DFT results

[DFT-r2SCAN] TiCu₈(100) (I4/mmm), thickness t = 7.7 Å: surface energy = 1.72 J/m2
[MS0] Ga₃AlN₂As₂(010) (Cm), thickness t = 8.9 Å (remark: doubtful: it includes the strain energy of another functional's geometry): surface energy = -0.01 J/m2
[DFT-r2SCAN] Cs₂InBiI₆(101̄0) (R3̄), thickness t = 10.2 Å: surface energy = 0.14 J/m2
[HSE12s] PtAl₃(100) (Pnma), thickness t = 3.4 Å (remark: doubtful: it includes the strain energy of another functional's geometry): surface energy = 1.19 J/m2
[r2SCAN+rVV10] LaNiO₆I(112̄0) (P312), thickness t = 10.4 Å (remark: doubtful: it includes the strain energy of another functional's geometry): surface energy = 1.35 J/m2
[DFT-PBEsol] V₄InGaC₂(112̄0) (P6̄m2), thickness t = 4.4 Å: surface energy = 2.57 J/m2
[DFT-r2SCAN] MgAcReO6 (P312), (11-20) surface, 7.9 Å film: surface energy = 0.99 J/m2
[MACE-MPA-0 (machine-learned potential)] Rb2NaAs (P63/mmc), (11-20) surface, 10.8 Å film: surface energy = 0.23 J/m2
[SOGGA] CdZn₃S₂Se₂(010) (Cm), thickness t = 5.9 Å (remark: doubtful: it includes the strain energy of another functional's geometry): surface energy = 0.45 J/m2
[DFT (LDA)] Fe₅Ir(100) (Cmmm), thickness t = 4.0 Å (remark: doubtful: it includes the strain energy of another functional's geometry): surface energy = 3.36 J/m2
[DFT-HSE06] Au8Ag3Al2 (Cmmm), (010) surface, 14.9 Å film (remark: doubtful: it includes the strain energy of another functional's geometry): surface energy = 1.06 J/m2
[DFT (LDA)] VMo₅(100) (Cmmm), thickness t = 8.8 Å (remark: doubtful: it includes the strain energy of another functional's geometry): surface energy = 3.35 J/m2
[DFT-PBEsol] RuNi3Al4 (P4/mmm), (110) surface, 4.2 Å film: surface energy = 2.05 J/m2
[r2SCAN+rVV10+SOC] Ba₂MgS₂I₂(100) (I4/mmm), thickness t = 12.4 Å (remark: doubtful: it includes the strain energy of another functional's geometry): surface energy = 0.57 J/m2
[DFT-PBEsol] Nb₆Cu₇(101̄1) (R3̄m), thickness t = 8.4 Å: surface energy = 2.42 J/m2
[HSEsol] MnFePtNi₃(110) (P4mm), thickness t = 7.4 Å (remark: doubtful: it includes the strain energy of another functional's geometry): surface energy = 1.95 J/m2
[r2SCAN+D4] CuAuO₂(101̄0) (P6₃/mmc), thickness t = 7.7 Å (remark: doubtful: it includes the strain energy of another functional's geometry): surface energy = 0.83 J/m2
[DFT-PBEsol] Ni3Sb (I4/mmm), (100) surface, 5.5 Å film: surface energy = 1.93 J/m2
[DFT-HSE06] Mg₃Ir₂PtIn₃(101̄0) (P6̄2m), thickness t = 6.6 Å (remark: doubtful: it includes the strain energy of another functional's geometry): surface energy = 1.28 J/m2
[DFT-r2SCAN] Bi₂AsTe(101̄0) (R3̄m), thickness t = 6.5 Å: surface energy = 0.36 J/m2
[vdW-DF-C09] Ca₂IrZn₆(0001) (P3̄m1), thickness t = 11.9 Å (remark: doubtful: it includes the strain energy of another functional's geometry): surface energy = 1.39 J/m2
[DFT-r2SCAN] Sc₂CuSe(001) (Cmcm), thickness t = 11.6 Å: surface energy = 1.24 J/m2
[DFT (LDA)] NiAs-type CoSb (P63/mmc), (11-20) surface, 5.7 Å film (remark: doubtful: it includes the strain energy of another functional's geometry): surface energy = 1.87 J/m2
[DFT (LDA)] RhAuCu₂(110) (P4/mmm), thickness t = 5.8 Å (remark: doubtful: it includes the strain energy of another functional's geometry): surface energy = 2.07 J/m2